We ran DFT-r2SCAN on NaLi2Np3S6 in No. 12 and found that its electron density of states mass is 0.50 m_e, its effective density of conduction states at 300 K is 8.9e+18 per cm³, its distance to the next conduction band of its spin is 0.55 eV, its distance to the conduction bottom of the other spin is 0.64 eV, its hole mass is 1.0 m_e and its hole density of states mass is 1.5 m_e.